Crystal; Case; Theory; Remark; Result
amorphous SiO2 with 4.1 OH per nm²; "(1,3-cyclohexadiene)(methylcyclopentadienyl)iridium adsorbed on a full inhibitor layer of (dimethylamino)trimethylsilane (bound by SiMe3(NMe2) + H* → SiC3H9* + C2H7N; 2.8 per nm²), less one molecule per cell,, 1.45 nm² cell"; transition-state theory on rev-vdW-DF2//r2SCAN+rVV10; "not checked against measurements; one patch of a glass that a learned potential made; the slab has a lower form; with estimated vibrations"; base-10 logarithm of the rate constant for desorption of the intact molecule in s⁻¹ at 150 °C 12.1
clean Cu(111); "bis(cyclopentadienyl)dimethylhafnium adsorbed on a full inhibitor layer of acetic acid (bound by AcOH → C2H3O2* + ½ H2; 6.7 per nm²), supercell area of 1.48 nm²"; transition-state theory on optB88-vdW//r2SCAN+rVV10; "not checked against measurements; with estimated vibrations"; base-10 logarithm of the rate constant for desorption of the intact molecule in s⁻¹ at 150 °C 12.1
amorphous Si₃N₄ with 4.3 NH₂ and 4.3 NH per 100 Å² of surface; "HfCl4 adsorbed on a full inhibitor layer of octylphosphonic acid (bound by OctPO3H2 + NH2* → PC8H18O3* + NH3; 4.3 per nm²), supercell area of 1.16 nm²"; transition-state theory on HSE06-D3(BJ)//r2SCAN+rVV10; "not checked against measurements; one patch of a glass that a learned potential made; the slab has a lower form; with estimated vibrations"; "base-10 logarithm of the rate constant for desorption of the intact molecule in s⁻¹ at 150 °C 12.0; base-10 logarithm of the rate constant for desorption of the intact molecule in s⁻¹ at 250 °C 12.9"
dimerized Si(100)-(2×1) slab bearing one NH₂ per dimer along one side of the row and one H per dimer along the other; "tetrakis(dimethylamido)hafnium adsorbed on a full inhibitor layer of butanethiol (bound by BuSH + NH2* → C4H9S* + NH3; 3.4 per nm²), supercell area of 1.18 nm²"; transition-state theory on ωB97M-V//r2SCAN+rVV10; "not checked against measurements; with estimated vibrations"; "base-10 logarithm of the rate constant for desorption of the intact molecule in s⁻¹ at 150 °C 11.5; base-10 logarithm of the rate constant for desorption of the intact molecule in s⁻¹ at 250 °C 13.0"
bare TiN(100) surface; "tricarbonyl(cycloheptatriene)molybdenum adsorbed on a full inhibitor layer of trimethoxy(propyl)silane (bound by Si(nPr)(OMe)3 → SiC5H13O2* + CH3O*; 1.7 per nm²), supercell area of 1.78 nm²"; transition-state theory on rev-vdW-DF2//r2SCAN+rVV10; "not checked against measurements; with estimated vibrations"; base-10 logarithm of the rate constant for desorption of the intact molecule in s⁻¹ at 150 °C 12.6
Si₀.₅Ge₀.₅(100) whose mixed Si-Ge dimers bear OH on Si and H on Ge, on alternating sides of the row; "bis(ethylcyclopentadienyl)ruthenium adsorbed on a full inhibitor layer of (dimethylamino)trimethylsilane (bound by SiMe3(NMe2) + H* → SiC3H9* + C2H7N; 3.3 per nm²), supercell area of 1.22 nm²"; transition-state theory on optB88-vdW//r2SCAN+rVV10; "not checked against measurements; one random arrangement of the alloy; with estimated vibrations"; "base-10 logarithm of the rate constant for desorption of the intact molecule in s⁻¹ at 150 °C 10.6; base-10 logarithm of the rate constant for desorption of the intact molecule in s⁻¹ at 250 °C 12.1; base-10 logarithm of the rate constant for desorption of the intact molecule in s⁻¹ at 350 °C 13.0"
amorphous HfO₂ surface with an OH density of 6.7 nm⁻²; "HfCl4 adsorbed on a full inhibitor layer of pinacolborane (bound by HBpin + H* → BC6H12O2* + H2; 3.3 per nm²), supercell area of 1.19 nm²"; transition-state theory on ωB97M-V//r2SCAN+rVV10; "not checked against measurements; one patch of a glass that a learned potential made; with estimated vibrations"; "base-10 logarithm of the rate constant for desorption of the intact molecule in s⁻¹ at 150 °C 11.8; base-10 logarithm of the rate constant for desorption of the intact molecule in s⁻¹ at 250 °C 12.8"
clean W(110); "HfCl4 adsorbed on a full inhibitor layer of CF3C2H4SH (bound by CF3C2H4SH → C3H4SF3* + ½ H2; 6.1 per nm²), supercell area of 1.48 nm²"; transition-state theory on optB88-vdW//r2SCAN+rVV10; "not checked against measurements; with estimated vibrations"; base-10 logarithm of the rate constant for desorption of the intact molecule in s⁻¹ at 150 °C 12.6
amorphous MoO₃ slab with a surface OH density of 4.1 per nm², modeling the native oxide on molybdenum; "bis(ethylcyclopentadienyl)ruthenium adsorbed on a full inhibitor layer of acetic acid (bound by AcOH + OH* → C2H3O2* + H2O; 4.1 per nm²), less one molecule per cell,, supercell area of 1.46 nm²"; transition-state theory on HSE06-D3(BJ)//r2SCAN+rVV10; "not checked against measurements; a structure isn't fully relaxed; one patch of a glass that a learned potential made; the reference layer relaxed to a lower form; with estimated vibrations"; base-10 logarithm of the rate constant for desorption of the intact molecule in s⁻¹ at 150 °C 12.6
clean Ru(0001); "dimethylbis(methylcyclopentadienyl)hafnium adsorbed on a full inhibitor layer of butanethiol (bound by BuSH → C4H9S* + ½ H2; 5.7 per nm²), supercell area of 1.57 nm²"; transition-state theory on optB88-vdW//r2SCAN+rVV10; "not checked against measurements; with estimated vibrations"; "base-10 logarithm of the rate constant for desorption of the intact molecule in s⁻¹ at 150 °C 10.2; base-10 logarithm of the rate constant for desorption of the intact molecule in s⁻¹ at 250 °C 11.8; base-10 logarithm of the rate constant for desorption of the intact molecule in s⁻¹ at 350 °C 12.8"
a-Si₂N₂O (NH₂: 1.7 nm⁻², OH: 3.4 nm⁻², NH: 3.4 nm⁻²); "bis(ethylcyclopentadienyl)ruthenium adsorbed on a full inhibitor layer of (dimethylamino)trimethylsilane (bound by SiMe3(NMe2) + H* → SiC3H9* + C2H7N; 2.5 per nm²), less one molecule per cell,, supercell area of 1.18 nm²"; transition-state theory on rev-vdW-DF2//r2SCAN+rVV10; "not checked against measurements; one patch of a glass that a learned potential made; the slab has a lower form; with estimated vibrations"; base-10 logarithm of the rate constant for desorption of the intact molecule in s⁻¹ at 150 °C 11.9
wurtzite CoO(0001) with 5.7 bridging OH per nm² (a model of cobalt's native oxide); "MoO2Cl2 adsorbed on a full inhibitor layer of butanethiol (bound by BuSH + OH* → C4H9S* + H2O; 5.7 per nm²), less one molecule per cell,, 1.40 nm² cell"; transition-state theory on optB88-vdW//r2SCAN+rVV10; "not checked against measurements; it binds more strongly between the inhibitors; rates may be too high at low temperature; this method nearly closes the oxide's gap; with estimated vibrations"; "base-10 logarithm of the rate constant for desorption of the intact molecule in s⁻¹ at 250 °C 11.3; base-10 logarithm of the rate constant for desorption of the intact molecule in s⁻¹ at 400 °C 12.5; base-10 logarithm of the rate constant for desorption of the intact molecule in s⁻¹ at 550 °C 13.2"